Computed values

B3LYP-D4/C-PCM with 12 explicit outer waters gives aqueous [Ga(NH2OH)3(H2O)3]³⁺ (octahedral, singlet, ligand bound by 3 O on N, protonated at amine N ×3; ligand, in any protonation state: hydroxylamine) a mean bond length from Ga to the ligand's O on N of 1.991 Å, an average Ga–Ow bond distance of 2.020 Å, a no. of H-bonds donated to outer H₂O of 11 and a number of HOH···solute hydrogen bonds from the outer waters of 4.